Calculated properties

HSE06 with spin–orbit coupling predicts that the InSb$_{0.3125}$P$_{0.6875}$/GaSb interface on GaSb(001) has a conduction band discontinuity ΔE$_c$ (positive if higher in GaSb) of 0.435 eV and a computed band gap E$_g$ of InSb0.3125P0.6875 of 0.573 eV.

HSE06 with spin–orbit coupling gives the AlAs/Al$_{0.4375}$In$_{0.5625}$P interface on AlP$_{0.6875}$Sb$_{0.3125}$(001) a conduction band discontinuity ΔE$_c$ (positive if higher in Al0.4375In0.5625P) of 0.116 eV.

HSE06 with spin–orbit coupling gives the Al$_{0.5}$In$_{0.5}$P/In$_{0.1875}$Ga$_{0.8125}$As$_{0.875}$P$_{0.125}$ interface on In$_{0.1875}$Al$_{0.8125}$As(001) a conduction band discontinuity ΔE$_c$ (positive if higher in In$_{0.1875}$Ga$_{0.8125}$As$_{0.875}$P$_{0.125}$) of -0.414 eV.

HSE06 with spin–orbit coupling predicts that the AlAs/Al$_{0.5}$In$_{0.5}$P interface on AlP$_{0.625}$Sb$_{0.375}$(001) has a conduction band discontinuity ΔE$_c$ (positive if higher in Al0.5In0.5P) of 0.077 eV.

HSE06 with spin–orbit coupling predicts that the Ga0.8125In0.1875N/In0.25Al0.5Ga0.25N interface on Ga0.8125In0.1875N(0001) (remark: the electron barrier from the first layer into the second missed its lab check) has a conduction band discontinuity ΔE$_c$ (positive if higher in In$_{0.25}$Al$_{0.5}$Ga$_{0.25}$N) of 0.340 eV.

HSE06 with spin–orbit coupling gives the In$_{0.625}$Ga$_{0.375}$As$_{0.6875}$Sb$_{0.3125}$/Ga$_{0.0625}$Al$_{0.9375}$Sb interface on InAs(001) a conduction band discontinuity ΔE$_c$ (positive if higher in Ga0.0625Al0.9375Sb) of 1.114 eV and a computed band gap E$_g$ of In$_{0.625}$Ga$_{0.375}$As$_{0.6875}$Sb$_{0.3125}$ of 0.216 eV.

HSE06 with spin–orbit coupling predicts that the In$_{0.125}$Al$_{0.4375}$Ga$_{0.4375}$N/Al$_{0.8125}$In$_{0.1875}$N interface on Mg$_{0.1875}$Zn$_{0.8125}$O(0001) (remark: the electron barrier from the first layer into the second missed its lab check) has a conduction band discontinuity ΔE$_c$ (positive if higher in Al0.8125In0.1875N) of 0.231 eV.

HSE06 with spin–orbit coupling gives the Ga$_{0.6875}$In$_{0.3125}$As/In$_{0.5}$Al$_{0.125}$Ga$_{0.375}$As$_{0.6875}$Sb$_{0.3125}$ interface on InP(001) a conduction band discontinuity ΔE$_c$ (positive if higher in In$_{0.5}$Al$_{0.125}$Ga$_{0.375}$As$_{0.6875}$Sb$_{0.3125}$) of 0.203 eV, a valence band discontinuity ΔE$_v$ (positive if higher in Ga0.6875In0.3125As) of -0.268 eV and a computed band gap E$_g$ of In$_{0.5}$Al$_{0.125}$Ga$_{0.375}$As$_{0.6875}$Sb$_{0.3125}$ of 0.581 eV.

HSE06 with spin–orbit coupling gives the Al$_{0.5625}$In$_{0.4375}$P/AlAs interface on GaAs(001) a conduction band discontinuity ΔE$_c$ (positive if higher in AlAs) of -0.023 eV.

HSE06 with spin–orbit coupling predicts that the AlSb$_{0.4375}$P$_{0.5625}$/GaAs interface on GaAs(001) (remark: the electron barrier from the first layer into the second missed its lab check) has a conduction band discontinuity ΔE$_c$ (positive if higher in GaAs) of 0.092 eV and a valence band discontinuity ΔE$_v$ (positive if higher in AlSb0.4375P0.5625) of -0.052 eV.

HSE06 with spin–orbit coupling gives the Al$_{0.5625}$In$_{0.4375}$P/Al$_{0.875}$In$_{0.125}$As interface on AlAs(001) a conduction band discontinuity ΔE$_c$ (positive if higher in Al0.875In0.125As) of 0.024 eV.

HSE06 with spin–orbit coupling gives the In$_{0.5625}$Al$_{0.25}$Ga$_{0.1875}$P/In$_{0.4375}$Al$_{0.3125}$Ga$_{0.25}$P interface on GaAs(110) a conduction band discontinuity ΔE$_c$ (positive if higher in In$_{0.4375}$Al$_{0.3125}$Ga$_{0.25}$P) of 0.003 eV, a computed band gap E$_g$ of In$_{0.5625}$Al$_{0.25}$Ga$_{0.1875}$P of 2.153 eV and a computed band gap E$_g$ of In$_{0.4375}$Al$_{0.3125}$Ga$_{0.25}$P of 2.236 eV.

HSE06 with spin–orbit coupling predicts that the Ge/Si$_{0.65625}$Ge$_{0.25}$Sn$_{0.09375}$ interface on Ge(001) (remark: the electron barrier from the first layer into the second missed its lab check) has a conduction band discontinuity ΔE$_c$ (positive if higher in Si$_{0.65625}$Ge$_{0.25}$Sn$_{0.09375}$) of -0.303 eV.

HSE06 with spin–orbit coupling predicts that the AlSb$_{0.6875}$P$_{0.3125}$/AlSb interface on InAs(001) (remark: the electron barrier from the first layer into the second and hole barrier from the first layer into the second missed their lab checks) has a conduction band discontinuity ΔE$_c$ (positive if higher in AlSb) of 0.306 eV.

HSE06 with spin–orbit coupling predicts that the GaAs/GaSb$_{0.25}$P$_{0.75}$ interface on GaAs(001) (remark: the electron barrier from the first layer into the second and hole barrier from the first layer into the second missed their lab checks) has a conduction band discontinuity ΔE$_c$ (positive if higher in GaSb0.25P0.75) of 0.299 eV.

HSE06 with spin–orbit coupling gives In0.5625Al0.4375P/AlAs0.8125P0.1875 on In0.5625Al0.4375P(001) a conduction band discontinuity ΔE$_c$ (positive if higher in AlAs$_{0.8125}$P$_{0.1875}$) of -0.250 eV.

HSE06 with spin–orbit coupling predicts that the GaAs/AlSb$_{0.1875}$P$_{0.8125}$ interface on GaAs(001) (remark: the electron barrier from the first layer into the second and hole barrier from the first layer into the second missed their lab checks) has a conduction band discontinuity ΔE$_c$ (positive if higher in AlSb0.1875P0.8125) of -0.170 eV.

HSE06 with spin–orbit coupling predicts that the Ge$_{0.78125}$Si$_{0.21875}$/Sn$_{0.09375}$Si$_{0.90625}$ interface on Si$_{0.375}$Ge$_{0.625}$(001) (remark: the electron barrier from the first layer into the second missed its lab check) has a conduction band discontinuity ΔE$_c$ (positive if higher in Sn0.09375Si0.90625) of -0.423 eV.

HSE06 with spin–orbit coupling gives GaSb/In0.0625Al0.9375P0.1875Sb0.8125 on GaSb(110) (remark: the electron barrier from the first layer into the second and hole barrier from the first layer into the second missed their lab checks) a conduction band discontinuity ΔE$_c$ (positive if higher in In$_{0.0625}$Al$_{0.9375}$P$_{0.1875}$Sb$_{0.8125}$) of 0.312 eV.

HSE06 with spin–orbit coupling gives the In$_{0.5625}$Al$_{0.4375}$As$_{0.125}$P$_{0.25}$Sb$_{0.625}$/In$_{0.3125}$Al$_{0.6875}$P$_{0.3125}$Sb$_{0.6875}$ interface on GaSb(001) (remark: the electron barrier from the first layer into the second and hole barrier from the first layer into the second missed their lab checks) a conduction band discontinuity ΔE$_c$ (positive if higher in In$_{0.3125}$Al$_{0.6875}$P$_{0.3125}$Sb$_{0.6875}$) of 0.311 eV.

HSE06 with spin–orbit coupling gives the In$_{0.5625}$Al$_{0.4375}$As$_{0.1875}$P$_{0.75}$Sb$_{0.0625}$/Ge interface on GaAs(110) (remark: this method failed a lab check: barrier for electrons) a conduction band discontinuity ΔE$_c$ (positive if higher in Ge) of -0.136 eV.

HSE06 with spin–orbit coupling gives In0.3125Al0.6875N/In0.0625Ga0.9375N on GaN(10−10) (remark: the electron barrier from the first layer into the second missed its lab check) a conduction band discontinuity ΔE$_c$ (positive if higher in In$_{0.0625}$Ga$_{0.9375}$N) of 0.020 eV.

HSE06 with spin–orbit coupling gives the Ga$_{0.5}$In$_{0.5}$As/In$_{0.25}$Al$_{0.75}$As$_{0.375}$P$_{0.625}$ interface on In$_{0.25}$Ga$_{0.75}$As(001) a conduction band discontinuity ΔE$_c$ (positive if higher in In$_{0.25}$Al$_{0.75}$As$_{0.375}$P$_{0.625}$) of 0.490 eV.

a dielectric-dependent hybrid with spin–orbit coupling gives BaTiO3/KNbO3 on SrTiO3(001) (remark: this method failed a lab check: barrier for electrons) a conduction band discontinuity ΔE$_c$ (positive if higher in KNbO$_3$) of -0.449 eV.

HSE06 with spin–orbit coupling gives the Ga$_{0.875}$Al$_{0.125}$As/AlAs interface on GaAs(001) a conduction band discontinuity ΔE$_c$ (positive if higher in AlAs) of -0.021 eV.

HSE06 with spin–orbit coupling predicts that Al0.625Ga0.375As/In0.5Al0.5P on GaAs(001) has a conduction band discontinuity ΔE$_c$ (positive if higher in In$_{0.5}$Al$_{0.5}$P) of -0.147 eV and a valence band discontinuity ΔE$_v$ (positive if higher in Al$_{0.625}$Ga$_{0.375}$As) of 0.391 eV.

HSE06 with spin–orbit coupling predicts that the In$_{0.25}$Ga$_{0.75}$P$_{0.375}$Sb$_{0.625}$/InP$_{0.5}$As$_{0.5}$ interface on InP(001) has a conduction band discontinuity ΔE$_c$ (positive if higher in InP0.5As0.5) of -0.550 eV and a computed band gap E$_g$ of In$_{0.25}$Ga$_{0.75}$P$_{0.375}$Sb$_{0.625}$ of 0.811 eV.

HSE06 with spin–orbit coupling predicts that the In$_{0.0625}$Ga$_{0.9375}$As$_{0.4375}$Sb$_{0.5625}$/In$_{0.8125}$Ga$_{0.1875}$As$_{0.3125}$Sb$_{0.6875}$ interface on GaSb(001) has a conduction band discontinuity ΔE$_c$ (positive if higher in In$_{0.8125}$Ga$_{0.1875}$As$_{0.3125}$Sb$_{0.6875}$) of -0.014 eV, a computed band gap E$_g$ of In$_{0.0625}$Ga$_{0.9375}$As$_{0.4375}$Sb$_{0.5625}$ of 0.249 eV and a computed band gap E$_g$ of In$_{0.8125}$Ga$_{0.1875}$As$_{0.3125}$Sb$_{0.6875}$ of 0.089 eV.

HSE06 with spin–orbit coupling gives the In$_{0.1875}$Al$_{0.1875}$Ga$_{0.625}$N/Al$_{0.625}$In$_{0.375}$N interface on GaN(0001) (remark: the electron barrier from the first layer into the second missed its lab check) a conduction band discontinuity ΔE$_c$ (positive if higher in Al0.625In0.375N) of -0.144 eV and a computed band gap E$_g$ of Al0.625In0.375N of 2.882 eV.

HSE06 with spin–orbit coupling predicts that InP0.3125Sb0.6875/InSb on In0.8125Ga0.1875Sb(001) has a conduction band discontinuity ΔE$_c$ (positive if higher in InSb) of 0.184 eV, a computed band gap E$_g$ of InP$_{0.3125}$Sb$_{0.6875}$ of 0.054 eV and a computed band gap E$_g$ of InSb of 0.100 eV.

HSE06 with spin–orbit coupling predicts that the Al$_{0.5625}$In$_{0.4375}$P/Al$_{0.25}$Ga$_{0.75}$As$_{0.6875}$P$_{0.3125}$ interface on In$_{0.75}$Ga$_{0.25}$P(001) has a conduction band discontinuity ΔE$_c$ (positive if higher in Al$_{0.25}$Ga$_{0.75}$As$_{0.6875}$P$_{0.3125}$) of 0.070 eV.

HSE06 with spin–orbit coupling gives In0.3125Al0.6875As0.125Sb0.875/AlAs0.4375Sb0.5625 on InAs(001) a conduction band discontinuity ΔE$_c$ (positive if higher in AlAs$_{0.4375}$Sb$_{0.5625}$) of -0.243 eV.